Computed values

When Mo solute atom at the Σ3 (112) symmetric tilt grain boundary about [1-10] in fcc Cu (most stable site, one solute atom per 0.63 nm²) is calculated with r²SCAN, the shortest Mo-Cu distance from the solute is 2.55 Å, the Bader charge of the Mo solute is 0.57 e, the Hirshfeld magnetic moment of the Mo solute is 0.83 μB and the Voronoi volume of the Mo solute is 12.5 Å³.